{"formula": "IrRhCo8", "sg": "P2/m", "case": "1 + 1 superlattice", "xc": "r²SCAN", "magnetic moment [μB per atom]": 1.6}